First-principles data

[HSE06] interstitial H near the interface of SiO2 on Si0.75Ge0.25(001) strained to Si, 2.0 Å into the amorphous SiO2 from interface 2, bonded to 1 O at charge +1, bonded to 1 H at charge -1 (remark: one site in one model; the defect moves or rebonds away from this site; its depth differs with its charge; this method missed its lab check): disproportionation energy U_eff for 2 D^q → D^(q+1) + D^(q−1), q = 0 = -0.04 eV
[HISS] interstitial O in amorphous In-Ga-Zn oxide (In:Ga:Zn = 1:2:1), at a site where it rests at charge 0 as a peroxide ion, with O bonded to Zn at 2.04 Å, Zn at 2.04 Å, Zn at 2.05 Å, and O bonded to Ga at 2.01 Å, In at 2.20 Å (remark: a learned potential made the glass; not checked against measurements, and a related check on crystals missed; a single hole may be bound too weakly; one site in one model; includes a lasting rearrangement of the glass): correlation energy U = -0.86 eV
[HSE06] oxygen interstitial defect in a-In-Ga-O, In/Ga = 3/1, site that forms a peroxide in charge state 0, with one O bonded to Ga at 2.04 Å and In at 2.14 Å and the other to In at 2.16, 2.32 and 2.40 Å (remark: a learned potential made the glass; not checked against measurements, and a related check on crystals missed; a single hole may be bound too weakly; one site in one model): correlation energy U = -1.06 eV
[HSE06] H interstitial near the amorphous HfO2/amorphous Al2O3 interface, site in a-Al2O3 at 0.8 Å from interface no. 2, bound to 1 O in the +1 state and to 2 Hf in the -1 state (remark: one site in one model; the H stays a proton, with its electrons on the stack's own atoms; not converged with the cell's size; a charge may be bound only by the small cell; its depth differs with its charge; this method missed its lab check): disproportionation energy U_eff for 2 D^q → D^(q+1) + D^(q−1), q = 0 = -3.17 eV
[DD-PBE0] one N atom replacing one O atom in a-InGaZnO4 cooled at a rate of 3 K ps⁻¹, at an O site with original bond lengths of 1.84 and 1.86 Å (Ga–O) and 2.20 Å (In–O) (remark: a learned potential made the glass; not checked against measurements, and a related check on crystals missed; a single hole may be bound too weakly; one site in one model; includes a lasting rearrangement of the glass): correlation energy U = 0.09 eV
[r²SCAN] oxygen interstitial defect in a-In-Ga-O, In/Ga = 1/5, peroxide configuration when the defect charge is 0, one O coordinated by two Ga (1.85, 2.34 Å), the other by Ga (1.96 Å) and In (2.18 Å) (remark: a learned potential made the glass; not checked against measurements, and a related check on crystals missed; a single hole may be bound too weakly; one site in one model; includes a lasting rearrangement of the glass): correlation energy U = -0.24 eV
[HSE06] N on O's site in amorphous In-Ga-Zn oxide (In:Ga:Zn = 2:2:1), at an O site originally bonded to Ga at 1.84 Å, Zn at 2.02 Å, In at 2.09 Å (remark: a learned potential made the glass; not checked against measurements, and a related check on crystals missed; a single hole may be bound too weakly; one site in one model): correlation energy U = 0.59 eV
[TASK] interstitial C near the interface of SiO2 on the polar faces of 4H-SiC, depth 6.8 Å in 4H-SiC, interface 1, (0001) Si-face 4H-SiC against SiO2, 1 C + 2 Si coordinated (charge +2), 1 C + 3 Si coordinated (charge -2) (remark: one site in one model; the same calculation in HSE06 missed its lab check): disproportionation energy U_eff for 2 D^q → D^(q+1) + D^(q−1), q = 0 = 0.78 eV, disproportionation energy U_eff for 2 D^q → D^(q+1) + D^(q−1), q = -1 = 0.21 eV
[HSE06 (relaxed in HSE06)] O_i in a-In-Ga-Zn-O (In:Ga:Zn = 4:2:3), at a site where it rests at charge 0 as a peroxide ion, with O bonded to Zn at 1.91 Å, Zn at 2.05 Å, and O bonded to In at 2.13 Å, In at 2.28 Å, In at 2.52 Å (remark: a learned potential made the glass; not checked against measurements, and a related check on crystals missed; one site in one model): correlation energy U = -1.53 eV
[r²SCAN] an O vacancy near the interface of amorphous Al2O3 on amorphous InGaZn4O7, 3.0 Å into the amorphous Al2O3 from interface 2, at a site bonded to 3 Al (remark: one site in one model; includes a wider rearrangement of the stack; not converged with the cell's size; a lower structure may be missing; the same calculation in HSE06 missed its lab check): disproportionation energy U_eff for 2 D^q → D^(q+1) + D^(q−1), q = +1 = -1.11 eV
[HSE06 (relaxed in HSE06)] self-trapped holes (a peroxide at charge +2) in amorphous In-Ga oxide (In:Ga = 2:1), on atoms within a few Å of an O site at the top of the valence band, originally bonded to Ga at 1.82 Å, In at 2.11 Å, In at 2.25 Å (remark: a learned potential made the glass; not checked against measurements, and a related check on crystals missed; one site in one model): correlation energy U = -0.59 eV
[r²SCAN] an O vacancy near the interface of orthorhombic Hf0.5Zr0.5O2(100) on amorphous SiO2, 3.0 Å into the orthorhombic Hf0.5Zr0.5O2 from interface 1, at a site bonded to 2 Hf + 2 Zr (remark: one site in one model; the same calculation in HSE06 missed its lab check): disproportionation energy U_eff for 2 D^q → D^(q+1) + D^(q−1), q = 0 = 0.83 eV, disproportionation energy U_eff for 2 D^q → D^(q+1) + D^(q−1), q = -1 = 0.08 eV
[r²SCAN] O_i in a-In-Ga-Zn-O (In:Ga:Zn = 2:1:1), site whose relaxed geometry at charge 0 is a peroxide anion, cation neighbors In at 2.12 and 2.22 Å for one O, Zn at 2.01 Å and In at 2.16 Å for its partner (remark: a learned potential made the glass; not checked against measurements, and a related check on crystals missed; a single hole may be bound too weakly; one site in one model): correlation energy U = -0.73 eV
[DD-PBE0] substitutional N on the O site in amorphous In-Zn-O (In:Zn = 2:1), at the oxygen site whose three bonds to indium measured 2.05, 2.11 and 2.13 Å before defect formation (remark: a learned potential made the glass; not checked against measurements, and a related check on crystals missed; a single hole may be bound too weakly; one site in one model): correlation energy U = 0.32 eV
[HISS] H interstitial near the Si3N4–Si(001) interface, 1.0 Å from interface 1 into the Si, q = +1: bonded to 1 N, q = -1: bonded to 1 Si (remark: one site in one model; the same calculation in HSE06 missed its lab check): disproportionation energy U_eff for 2 D^q → D^(q+1) + D^(q−1), q = 0 = -0.42 eV
[HISS] interstitial O in amorphous In-Ga-Zn oxide (In:Ga:Zn = 1:4:1), at a site where it rests at charge 0 as a peroxide ion, with O bonded to Ga at 1.96 Å, In at 2.28 Å, and O bonded to Ga at 1.97 Å, Ga at 2.11 Å (remark: a learned potential made the glass; not checked against measurements, and a related check on crystals missed; a single hole may be bound too weakly; one site in one model): correlation energy U = -1.56 eV
[TASK] an N vacancy near the interface of Si3N4 on the polar faces of Al0.25Ga0.75N, 2.3 Å into the amorphous Si3N4 from interface 2, the N face, (000-1), of Al0.25Ga0.75N against Si3N4, at a site bonded to 3 Si (remark: one site in one model; the defect moves or rebonds away from this site; not converged with the cell's size; the same calculation in HSE06 missed its lab check): disproportionation energy U_eff for 2 D^q → D^(q+1) + D^(q−1), q = -2 = -1.32 eV
[TASK] a Si dangling bond (backed by three O) near the interface of SiO2 on Si(110), 4.3 Å into the amorphous SiO2 from interface 2 (remark: one site in one model; the same calculation in HSE06 missed its lab check): disproportionation energy U_eff for 2 D^q → D^(q+1) + D^(q−1), q = 0 = 2.08 eV
[HSE06] O-vacancy defect near the interface between Al2O3 and GaN(0001), Al2O3/GaN interface #2 (N-polar, (000-1)), 4.7 Å on the amorphous Al2O3 side, bonded to 3 Al (remark: one site in one model; includes a wider rearrangement of the stack; a lower structure may be missing; this method missed its lab check): disproportionation energy U_eff for 2 D^q → D^(q+1) + D^(q−1), q = +1 = 0.25 eV
[HSE06 (relaxed in HSE06)] N occupying the oxygen site in amorphous 5:1:6 In-Ga-Zn oxide, average over sites (remark: a learned potential made the glass; not checked against measurements, and a related check on crystals missed): correlation energy U = -0.04 eV
[HSE06 (relaxed in HSE06)] (O2)_i in a-In2O3, cavity-adjacent position occupied in the 0 charge state by spin-triplet O2, both O atoms uncoordinated by metal (remark: a learned potential made the glass; not checked against measurements, and a related check on crystals missed; one site in one model): correlation energy U = 0.41 eV
[r²SCAN] V_O near the interface of m-HfO2 (001) over amorphous SiO2, 2.6 Å into the monoclinic HfO2 layer from interface 2, 4-fold coordinated by Hf (remark: one site in one model; the same calculation in HSE06 missed its lab check): disproportionation energy U_eff for 2 D^q → D^(q+1) + D^(q−1), q = +1 = 0.23 eV
[HSE06 (relaxed in HSE06)] substitutional N on the O site in amorphous Ga-Zn-O (Ga:Zn = 5:1), at the oxygen site whose three bonds to gallium measured 1.83, 1.84 and 1.92 Å before defect formation (remark: a learned potential made the glass; not checked against measurements, and a related check on crystals missed; one site in one model): correlation energy U = -0.04 eV
[HISS] Si dangling bond (backed by three Si) near the interface of HfO2/nitrided SiO2 on Si(001), interface 1 (SiO2 on the upper Si(001) face), 1.1 Å into the Si (remark: one site in one model; the same calculation in HSE06 failed its lab check): disproportionation energy U_eff for 2 D^q → D^(q+1) + D^(q−1), q = 0 = 0.49 eV
[HSE06 (relaxed in HSE06)] (O2)_i in a-Ga2O3, cavity-adjacent position occupied in the 0 charge state by spin-triplet O2, both O atoms uncoordinated by metal (remark: a learned potential made the glass; not checked against measurements, and a related check on crystals missed; one site in one model): correlation energy U = 0.36 eV
[DD-PBE0] O_i in a-In-Ga-Zn-O (In:Ga:Zn = 5:1:3), at a site where it rests at charge 0 as a peroxide ion, with O bonded to Ga at 1.92 Å, In at 2.46 Å, In at 2.61 Å, and O bonded to Zn at 2.11 Å, In at 2.15 Å (remark: a learned potential made the glass; not checked against measurements, and a related check on crystals missed; a single hole may be bound too weakly; one site in one model): correlation energy U = -0.31 eV
[DD-PBE0] O2 molecule at an interstitial site in amorphous InGaZnO with an In:Ga:Zn ratio of 1:3:6, cavity-adjacent position occupied in the 0 charge state by spin-triplet O2, both O atoms uncoordinated by metal (remark: a learned potential made the glass; not checked against measurements, and a related check on crystals missed; one site in one model): correlation energy U = 0.03 eV
[HSE06 (relaxed in HSE06)] +2 charged peroxide defect (self-trapped holes) in amorphous indium gallium zinc oxide (In:Ga:Zn = 2:1:2), on atoms within a few Å of an O site at the top of the valence band, originally bonded to Zn at 1.97 Å, Zn at 2.01 Å, In at 2.12 Å, In at 2.15 Å (remark: a learned potential made the glass; not checked against measurements, and a related check on crystals missed; one site in one model): correlation energy U = -0.39 eV
[HISS] O_i in a-In-Ga-Zn-O (In:Ga:Zn = 3:1:1), at a site where it rests at charge 0 as a peroxide ion, with O bonded to In at 2.16 Å, In at 2.19 Å, and O bonded to In at 2.16 Å, In at 2.19 Å, Zn at 2.48 Å (remark: a learned potential made the glass; not checked against measurements, and a related check on crystals missed; a single hole may be bound too weakly; one site in one model): correlation energy U = -0.05 eV
[TASK] near-interface oxygen vacancy in a-Al2O3/a-InGaZnO4, 3.9 Å from interface 2 in a-InGaZnO4, coordinated by 3 Ga and 1 Zn (remark: one site in one model; not converged with the cell's size; an unsure charge correction; a lower structure may be missing; the same calculation in HSE06 missed its lab check): disproportionation energy U_eff for 2 D^q → D^(q+1) + D^(q−1), q = +1 = -1.11 eV
[r²SCAN] interstitial H near the interface of pseudomorphic Al0.25Ga0.75N on GaN(0001), 2.5 Å into the Al0.25Ga0.75N from interface 1, the Ga face, (0001), of GaN against Al0.25Ga0.75N, bonded to 1 N at charge +1, bonded to 3 Ga at charge -1 (remark: one site in one model; the same calculation in HSE06 missed its lab check): disproportionation energy U_eff for 2 D^q → D^(q+1) + D^(q−1), q = 0 = -1.48 eV
[DD-PBE0] O2 interstitial in amorphous In-Ga oxide with a cation ratio of In:Ga = 1:1, mean of void-adjacent sites (remark: a learned potential made the glass; not checked against measurements, and a related check on crystals missed): correlation energy U = 0.23 eV